Computed values

rock-salt YbS (space group Fm-3m) | HSEsol | calculated band gap Eg 0.6 eV [experiment: optical gap 0.98 eV (optical spectroscopy)]